DFT results

Q: What does PBEsol give for (Mg, H) co-doped rutile TiO2 (1 Ti-site Mg and 2 interstitial H in 8 f.u.) (lowest-energy arrangement identified, zero stress, space group Cm (No. 8)) (remark: not checked against measurements)?
A: The calculated band-gap energy is 2.5 eV.

Q: What does ωB97M-V/SMD//B3LYP-D4 give for HF attack on GeF3-H with Ge–H cleavage in water (with 3 extra explicit water molecules and 1 M etchant, via an associative route) (remark: this method missed its lab check; ωB97M-V's barriers for Ge and SiGe are far above those from measured etch rates)?
A: The gas-phase electronic contribution to ΔG‡ at 25 °C is 113.7 kJ mol⁻¹, the implicit-solvent correction to the activation free energy at 25 °C is -84.7 kJ mol⁻¹, the zero-point component ΔE_ZPE of the Gibbs activation energy at 25 °C is 3.2 kJ mol⁻¹, the thermal correction to ΔH‡ at 25 °C (ZPE not included) is -0.8 kJ mol⁻¹ and the -TΔS term in the Gibbs free energy barrier at 25 °C is 52.7 kJ mol⁻¹.

Q: What does rev-vdW-DF2 give for the elementary step Al(C2H5)3I* + * → Al(C2H5)3* + I* on Al3Ti(110) with Al termination (remark: this method missed its lab check; only an estimate, as no saddle converged; a reactant or product has no intact minimum)?
A: The transition-state energy relative to the adsorbed reactant is 0.32 eV.

Task: estimate the ωB97M-V//r²SCAN+rVV10 result for NiCp2 adsorbed on α-cristobalite SiO2(101) with 2.4 OSiMe3 and 2.4 OH per nm² (undissociated, 0.61 molecules/nm²) (remark: not checked against measurements; one of several forms of this termination; at best metastable, as a reacted form is lower in r2SCAN+rVV10).
Answer: adsorbate binding energy Eb (more negative = stronger binding) -0.53 eV

Task: estimate the r2SCAN result for Cr_Ga in beta-Ga2O3 (Ga site with 4 O ligands, mean bond length 1.84 Å, net spin moment 1 μB when the charge is +2 and 2 μB when it is +1, metastable geometry at charge +1) (remark: such barriers missed their lab check, and real ones can be far lower).
Answer: electron capture barrier from Marcus theory (initial charge state +2) 0.46 eV

Q: What does r²SCAN-D4/SMD//B3LYP-D4 give for the aqueous cleavage of the Si-N bond of SiF3-NH2 (a cluster model of silicon nitride) by water (3 further explicit waters, in pure water, associative path) (remark: this method missed its lab check; the change with temperature is unreliable; ωB97M-V's Si-N barriers are far below those from measured etch rates)?
A: The log10(k_Eyring/s⁻¹) per bond at 80 °C in pure water is 7.8 and the log10(k_Eyring/s⁻¹) per bond at 160 °C in pure water is 8.5.

Q: What does HSE06 give for C_Te defect in a free-standing 2H-MoTe2 monolayer (remark: the defect holds the carrier little better than the perfect sheet does; such values missed their lab check)?
A: The (−2/−1) level relative to the valence band maximum is 1.82 eV, the (−2/−1) level's depth below the conduction band minimum is -0.25 eV and the vacuum-aligned ε(-1/-2) is -3.40 eV.

Task: estimate the r2SCAN result for Si_Zr in monoclinic ZrO2 (total spin moment of 1 μB in the +1 charge state and 0 μB in the 0 charge state, with a metastable structure in the +1 charge state) (remark: this method missed its lab check).
Answer: (0/+1) level relative to the valence band maximum 0.05 eV and (0/+1) level's depth below the conduction band minimum 4.10 eV